Calculated properties

Within MGGAC, tetragonal SrCuO<sub>2</sub> (ε_[110] = +3.6%, uniaxial) is found to have a D(E) averaged from about 0.2 eV below to about 0.2 eV above E<sub>F</sub> of 0.185 states/eV per atom and an average electron speed at the Fermi level of 6.560 10⁵ m/s.

Within HISS, Hf<sub>2</sub>WIn (#123) is found to have a D(E) averaged from about 0.2 eV below to about 0.2 eV above E<sub>F</sub> of 0.349 states/eV per atom, an average electron speed at the Fermi level of 6.010 10⁵ m/s, an isotropic shear modulus μ (Hill approximation) of 69.06 GPa, a modulus of elasticity (Hill average) of 178.8 GPa, a C<sub>11</sub> of 241.7 GPa and a C<sub>12</sub> of 111.1 GPa.

RuRh<sub>4</sub>Al<sub>5</sub> (#123) was studied in r2SCAN+rVV10, where its D(E) averaged from about 0.2 eV below to about 0.2 eV above E<sub>F</sub> equals 0.224 states/eV per atom.

Within LDA, PtAgCu<sub>2</sub> (#225) is found to have a D(E) averaged from about 0.2 eV below to about 0.2 eV above E<sub>F</sub> of 0.292 states/eV per atom and an average electron speed at the Fermi level of 8.176 10⁵ m/s.

MgGa<sub>2</sub>Ge (#123) was studied in WC, where its D(E) averaged from about 0.2 eV below to about 0.2 eV above E<sub>F</sub> equals 0.442 states/eV per atom.

BaSnZnSb<sub>2</sub> (#36) was studied in GGA-PBEsol, where its D(E) averaged from about 0.2 eV below to about 0.2 eV above E<sub>F</sub> equals 0.151 states/eV per atom.

Within r²SCAN, ScTaB<sub>4</sub> (#71) is found to have a D(E) averaged from about 0.2 eV below to about 0.2 eV above E<sub>F</sub> of 0.118 states/eV per atom, an orientationally averaged unscreened plasma frequency of 4.503 eV and an orientation-averaged ρλ product of 20.09 10⁻¹⁶ Ω m².

Au<sub>2</sub>CrO<sub>2</sub> (#164) was studied in WC (remark: doubtful), where its D(E) averaged from about 0.2 eV below to about 0.2 eV above E<sub>F</sub> equals 0.475 states/eV per atom.

ordered SrZn<sub>0.5</sub>Cd<sub>1.5</sub>SnSi (#5) was studied in SG4, where its D(E) averaged from about 0.2 eV below to about 0.2 eV above E<sub>F</sub> equals 0.305 states/eV per atom.

ScHfZr<sub>3</sub> (#8) was studied in optB86b-vdW, where its D(E) averaged from about 0.2 eV below to about 0.2 eV above E<sub>F</sub> equals 1.446 states/eV per atom.

YAlSi (#63) was studied in r2SCAN+D3(BJ), where its D(E) averaged from about 0.2 eV below to about 0.2 eV above E<sub>F</sub> equals 0.260 states/eV per atom.

Within r²SCAN, CoPd<sub>3</sub> (#139) is found to have a D(E) averaged from about 0.2 eV below to about 0.2 eV above E<sub>F</sub> of 0.855 states/eV per atom, an average electron speed at the Fermi level of 3.399 10⁵ m/s, a spin polarisation in the vicinity of the Fermi level of -55.32 % and a largest atomic spin magnetic moment of 2.343 μ_B. When CoPd3 (phase not stated) is measured, the ordered moment is 2 μB (for Co, neutron diffraction).

Within r²SCAN, BaSrMg (Imma) is found to have a D(E) averaged from about 0.2 eV below to about 0.2 eV above E<sub>F</sub> of 1.297 states/eV per atom, an orientationally averaged unscreened plasma frequency of 2.509 eV and an orientation-averaged ρλ product of 25.19 10⁻¹⁶ Ω m².

Within LDA, W<sub>6</sub>IrNi (#200) is found to have a D(E) averaged from about 0.2 eV below to about 0.2 eV above E<sub>F</sub> of 1.150 states/eV per atom.

Within TM, TiNbCoSi<sub>2</sub> (#119) (P = 7.5 GPa) is found to have a D(E) averaged from about 0.2 eV below to about 0.2 eV above E<sub>F</sub> of 0.716 states/eV per atom, a spin polarisation in the vicinity of the Fermi level of 5.51 % and a largest atomic spin magnetic moment of 1.191 μ_B.

LaPdGaAl<sub>2</sub> (#44) was studied in MS2, where its D(E) averaged from about 0.2 eV below to about 0.2 eV above E<sub>F</sub> equals 0.468 states/eV per atom.

Within LDA, Ba3Ca (P4/mmm) (on the lattice of Ba3Sr) (remark: doubtful: the average over energy may be far from the value at the Fermi level itself, and can even change the other way) is found to have a D(E) averaged from about 0.2 eV below to about 0.2 eV above E<sub>F</sub> of 1.456 states/eV per atom.

Within r2SCAN+SOC, gold (#225) (ε_[001] = +3%, uniaxial) is found to have a D(E) averaged from about 0.2 eV below to about 0.2 eV above E<sub>F</sub> of 0.282 states/eV per atom, an average electron speed at the Fermi level of 13.57 10⁵ m/s, an orientationally averaged unscreened plasma frequency of 8.899 eV, a free-carrier plasma energy in the ab plane of 8.898 eV, a free-carrier plasma energy in the c direction of 8.901 eV and an orientation-averaged ρλ product of 8.513 10⁻¹⁶ Ω m². Measurements on unstrained Au (Fm-3m) find a plasma energy of 8.6 eV (Drude model), a plasma energy of 8.6 eV (Drude fit to optical data) and a plasma energy of 8.83 eV (optical constants).

Within v2-sregTM, Si<sub>2</sub>Te (#63) (P = 2 GPa) is found to have a D(E) averaged from about 0.2 eV below to about 0.2 eV above E<sub>F</sub> of 0.138 states/eV per atom.

CdY<sub>3</sub>N (#47) was studied in HSE12s, where its D(E) averaged from about 0.2 eV below to about 0.2 eV above E<sub>F</sub> equals 0.497 states/eV per atom.

Within OFR2, TaTiSi (#139) is found to have a D(E) averaged from about 0.2 eV below to about 0.2 eV above E<sub>F</sub> of 0.579 states/eV per atom.

Ti2CuB2 (P4/mbm) was studied in HSE06, where its D(E) averaged from about 0.2 eV below to about 0.2 eV above E<sub>F</sub> equals 0.339 states/eV per atom.

GaIn2SbTe6 (Pm) was studied in rVV10, where its D(E) averaged from about 0.2 eV below to about 0.2 eV above E<sub>F</sub> equals 0.369 states/eV per atom.

Sr2ZnCd3Ga2Si2 (C2) was studied in HSE06, where its D(E) averaged from about 0.2 eV below to about 0.2 eV above E<sub>F</sub> equals 0.204 states/eV per atom.

ZrTi<sub>2</sub>Se<sub>6</sub> (#164) (ε_[1-100] = -2.4%, uniaxial) was studied in mBEEF, where its D(E) averaged from about 0.2 eV below to about 0.2 eV above E<sub>F</sub> equals 0.145 states/eV per atom.

TiTa2Al4 (I4/mmm) was studied in r²SCAN (remark: doubtful: the average over energy may be far from the value at the Fermi level itself, and can even change the other way), where its D(E) averaged from about 0.2 eV below to about 0.2 eV above E<sub>F</sub> equals 0.366 states/eV per atom.

TiAl<sub>4</sub> (#87) was studied in HSE06, where its D(E) averaged from about 0.2 eV below to about 0.2 eV above E<sub>F</sub> equals 0.460 states/eV per atom.

SrPtAl (#189) was studied in vdW-DF3-opt1, where its D(E) averaged from about 0.2 eV below to about 0.2 eV above E<sub>F</sub> equals 0.501 states/eV per atom.

Within r²SCAN, MoSe2 (R-3m) is found to have a D(E) averaged from about 0.2 eV below to about 0.2 eV above E<sub>F</sub> of 0.325 states/eV per atom and an average electron speed at the Fermi level of 3.654 10⁵ m/s.

Ti2InB2 (Cmmm) was studied in AM05, where its D(E) averaged from about 0.2 eV below to about 0.2 eV above E<sub>F</sub> equals 0.387 states/eV per atom.

In3NAs2 (P3m1) (+3% uniaxial strain along [0001], other dimensions held) was studied in v2-sregTM, where its D(E) averaged from about 0.2 eV below to about 0.2 eV above E<sub>F</sub> equals 0.142 states/eV per atom.

Within TM, Ag4Al (C2/m) is found to have a D(E) averaged from about 0.2 eV below to about 0.2 eV above E<sub>F</sub> of 0.288 states/eV per atom.